TiSnS2Se2 [C2/m] / PBE+D3(BJ) / shortest S–neighbor distance in the first coordination shell: 2.453 angstrom / maximum distance from S to its first-shell neighbors: 2.622 angstrom
ordered WSe1.75S0.25 [Cm] / PBE+D3(BJ) / shortest S–neighbor distance in the first coordination shell: 2.410 angstrom / maximum distance from S to its first-shell neighbors: 2.417 angstrom
ordered PtS0.5Se1.5 [Cm] / PBE+D3(BJ) / shortest S–neighbor distance in the first coordination shell: 2.418 angstrom / maximum distance from S to its first-shell neighbors: 2.435 angstrom
nickel gallium sulfide (NiGa2S4) [C2/m] / rev-vdW-DF2 / shortest S–neighbor distance in the first coordination shell: 2.235 angstrom / maximum distance from S to its first-shell neighbors: 2.390 angstrom